DFT results

According to harmonic transition-state theory on optB88-vdW//rev-vdW-DF2, the formation of CH2OH* and H* from CH3OH* on the Ir(111) slab with Cp preadsorbed at a surface density of 1.9 nm⁻² (simulation cell of 1.61 nm² in the surface plane) (remark: the same calculation in rev-vdW-DF2 missed its lab check on clean surfaces' barriers; the layer has a lower arrangement that the search missed; any barrier to entering the layer is left out) has a log10 of the unblocked reaction probability per gas-surface encounter at 300 °C (no blocking by the layer) of -5.1.